Calculated properties

| compound | space group | case | theory | remark | E_site at d = 0.0 Å from the fault center (hexagonal layer) [eV] | E_seg (cubic stacking, 2.4 Å from the fault midplane) [eV] |
|---|---|---|---|---|---|---|
| gold | Fm-3m, cubic | Cu on Au's site at the coherent twin boundary on (111), relative to its site in the bulk | PBEsol on rescaled r2SCAN geometries (VASP) | not checked against measurements | 0.017 | 0.011 |